formula	space group	system	method	remark	result
Nb₂WMo₆ intermetallic	#12	-	DFT-PBEsol	-	frequency of the lowest Γ-point optical mode (negative values denote imaginary frequencies) 151.1 1/cm
MnFeGa	I4mm	neutral Mn-on-Ga antisite, 27-atom cell	DFT-PBEsol	doubtful: the cells may be in different spin or electronic states, so their differences needn't come from the stated change	DOS within ~0.4 eV of EF 0.859 states/eV per atom; spin polarization around the Fermi energy 2.91 %; net magnetic moment of the simulation cell (spin only) 3.906 μB
potassium gold arsenide (K₃Au₃As₂)	#166	neutral missing K atom (V_K) (14-fold site), supercell size: 32 atoms, reference: pure elements	DFT-HSE06	doubtful: it includes the strain energy of another functional's geometry	E_form 2.12 eV
yttrium palladium zinc silicide (Y₂Pd₄ZnSi₃)	#115	neutral native Y interstitial (Yᵢ), 30-atom supercell	DFT-HSE06	-	DOS within ~0.4 eV of EF 0.343 states/eV per atom